Compound  Symmetry  System  Theory  Result  measured
Y3GeTe2  P-3m1  -  PBEsol  C33 95.02 GPa; C44 55.11 GPa; orientationally averaged unscreened plasma frequency 3.931 eV; ω_p (basal plane) 3.928 eV; bare c-axis plasma frequency ω_p,c 3.938 eV; bulk resistivity × MFP, directional mean 22.72 10⁻¹⁶ Ω m²  -
TaNbN  P4/nmm  -  HSE06  C33 424.2 GPa; C44 97.45 GPa; isotropic Poisson ratio (VRH) 0.312; longitudinal acoustic velocity (polycrystalline average) 5.981 km s⁻¹; polycrystalline transverse sound velocity 3.126 km s⁻¹; θ_D^el 443.3 K  -
Rb2ZnCl2Br2  I4/mmm  -  PBEsol  C33 34.72 GPa; C44 4.21 GPa; isotropic Poisson ratio (VRH) 0.315; longitudinal acoustic velocity (polycrystalline average) 2.851 km s⁻¹; polycrystalline transverse sound velocity 1.481 km s⁻¹; θ_D^el 159.9 K  -
t-zirconium(IV) oxide  -  at p = 5 GPa  r2SCAN  C33 347.0 GPa; C44 46.00 GPa; isotropic Poisson ratio (VRH) 0.315; longitudinal acoustic velocity (polycrystalline average) 7.354 km s⁻¹; polycrystalline transverse sound velocity 3.822 km s⁻¹; θ_D^el 572.1 K  ZrO2 (P42/nmc) at ambient pressure: Poisson's ratio 0.31 (298 K, partially stabilised with 3 mol% Y2O3); ZrO2 (phase not stated) at ambient pressure: longitudinal speed of sound 7020 m/s (ceramic, sample density 5.70 g/cm3), transverse speed of sound 3660 m/s (ceramic, sample density 5.70 g/cm3)
TiNiSi2  P4/nmm  -  r2SCAN  C33 204.1 GPa; C44 123.2 GPa; isotropic Poisson ratio (VRH) 0.218; longitudinal acoustic velocity (polycrystalline average) 7.302 km s⁻¹; polycrystalline transverse sound velocity 4.386 km s⁻¹; θ_D^el 610.4 K  -
ordered Mg0.5Zn0.5IrGa  P-3m1  -  HSE06  C33 236.7 GPa; C44 41.63 GPa; isotropic Poisson ratio (VRH) 0.381; longitudinal acoustic velocity (polycrystalline average) 4.231 km s⁻¹; polycrystalline transverse sound velocity 1.857 km s⁻¹; θ_D^el 256.2 K  -
NaBaNb2O6  P4/mmm  -  PBEsol  C33 387.6 GPa; C44 83.77 GPa; isotropic Poisson ratio (VRH) 0.265; longitudinal acoustic velocity (polycrystalline average) 7.625 km s⁻¹; polycrystalline transverse sound velocity 4.311 km s⁻¹; θ_D^el 608.1 K  -
CaTa2O6  P4/mmm  -  SOGGA  C33 477.4 GPa; C44 53.01 GPa; isotropic Poisson ratio (VRH) 0.304; longitudinal acoustic velocity (polycrystalline average) 7.054 km s⁻¹; polycrystalline transverse sound velocity 3.741 km s⁻¹; θ_D^el 524.4 K  -